DFT results

Sb2Te (0001) [P-3m1] contact to MoSe2 (0001) [P63/mmc] by r2SCAN+rVV10 with HSE06 band edges (remark: this method failed a lab check: a barrier's change between two metals on one substrate) → n-type barrier height 0.429 eV, p-type barrier height 0.972 eV
ScY in contact with amorphous Al2O3 by r2SCAN with HSE06 band edges (remark: a learned potential made the glass; doubtful) → p-type barrier height 4.97 eV
vertical PbFI/GeH heterostructure of monolayers by HSE06 with r2SCAN's spin-orbit shift → calculated energy gap of the bottom layer 1.95 eV, calculated energy gap of the top layer 2.77 eV
BaSnO3 (100) [Pm-3m] covered by KMgH3 (110) [Pm-3m], fit 3 by r2SCAN+rVV10 → work of interfacial separation 1.59 J/m^2, minimum atom–atom distance between film and substrate 1.75 Å, interfacial dipole energy 0.530 eV
C2/m NbSb2(10-1) on Pm-3m Ca3SnO(100) by r2SCAN+rVV10 (remark: this method failed a lab check: work of separation) → work of interfacial separation 1.06 J/m^2
Al2O3 (01-12) [R-3c] covered by Na3Sb (10-10) [P63/mmc] by r2SCAN+rVV10 → work of interfacial separation 0.696 J/m^2, minimum atom–atom distance between film and substrate 2.14 Å, interfacial dipole energy -1.32 eV
monoclinic BeSnAsP (#9) by HSE06 hybrid DFT → calculated direct band gap 1.55 eV, calculated energy gap including spin-orbit interaction 1.33 eV
NdPO4 (010) [P21/c] on CaF2 (110) [Fm-3m], fit 2 by r2SCAN+rVV10 with HSE06 band edges (remark: 4f levels left out) → valence band offset ΔEv (positive if lower in the substrate) 1.66 eV, conduction band offset ΔEc (positive if lower in the substrate) -0.314 eV
I4/mmm In(101) on Pmn21 AgCu2PS4(010) by r2SCAN+rVV10 with HSE06 band edges (remark: this method failed a lab check: a barrier's change between two metals on one substrate) → n-type barrier height 1.10 eV, p-type barrier height 1.40 eV
β-Al0.75Ga1.25O3/β-AlIn0.25Ga0.75O3 on β-Ga2O3(001) by a dielectric-dependent hybrid + spin-orbit coupling (remark: this method failed a lab check: barrier for holes) → valence band offset ΔEv (positive if lower in the second layer) 0.0961 eV
rhombohedral InNbO3 (#148) by HSE06 hybrid DFT → calculated bandgap 1.5 eV
Si (110)/YSb interface by r2SCAN meta-GGA → interface energy 1.02 J/m^2